Calculated properties

- clean (10-10) surface of GaN, C atom (in C6O5W; bonded to W, and to N of the surface) of reacted W(CO)6 (split into C6O5W (on Ga and N) and O (on Ga)), coverage 1.01 per nm²: PBEsol ΔSCF on r2SCAN+rVV10 geometries (remark: its lab check passed, but had no case like this; other products may be lower; less sure, as electrons probably drifted into a level that the hole pulls down) C 1s binding energy (referenced to the vacuum level of the adsorbate-free surface, calibrated to one measured line) 290.30 eV
- α-quartz GeO<sub>2</sub>, oxygen-site vacancy, net spin 1 μB at charge +1 and 0 μB at charge 0, in a metastable form at charge +1: HSE06 + one-dimensional multiphonon theory (remark: one charge is never the lowest (negative U); from an extrapolated curve; other routes probably dominate; such values missed their lab check badly, and real capture can be far faster) σ<sub>n</sub> (direct multiphonon, 300 K, q = +1) 9.3e-22 cm², σ<sub>n</sub> (direct multiphonon, 150 K, q = +1) 2.6e-24 cm², σ<sub>n</sub> (direct multiphonon, 450 K, q = +1) 6.5e-20 cm², nonradiative electron capture coefficient at 300 K, direct multiphonon emission, for a center initially in charge state +1 1.7e-14 cm³/s, activation energy of the electron capture cross-section near 300 K, charge state +1 0.26 eV